formula; space group; theory; energy of formation [eV per atom]
Zr₉Pt₁₁; I4/m; DFT (r2SCAN); -1.10